We ran r²SCAN+rVV10 with HSE06 band edges on I4/mcm Ta2Ni(110)/P42/nmc ZrO2(001) (remark: this method failed a lab check: a barrier's change between two metals on one substrate) and found that its n-type SBH is 1.04 eV and its p-type SBH is 4.65 eV.

We ran r²SCAN with hybrid band edges on the Hf0.9Al0.1O1.95/4H-SiC interface (remark: a learned potential made the glass; this method failed a lab check: barrier for electrons) and found that its band offset CBM(Hf0.9Al0.1O1.95) − CBM(4H-SiC) is 0.652 eV.

When Fm-3m ScSe(100)/Fm-3m Li2O(111) is calculated with r²SCAN+rVV10 with HSE06 band edges (remark: this method failed a lab check: a barrier's change between two metals on one substrate), the n-type SBH is 2.12 eV and the p-type SBH is 4.55 eV.

We ran r²SCAN with HSE06 band edges on Gd5Si3 on Si(111) (remark: 4f levels left out) and found that its n-type SBH is 0.270 eV and its p-type SBH is 0.849 eV.